First-principles data

Task: estimate the DFT-r2SCAN result for kilchoanite (tricalcium disilicate).
Answer: powder SHG coefficient 0.21 pm/V, d_max for E(2ω) ∥ E(ω) 0.46 pm/V and Miller's delta 0.036 pm/V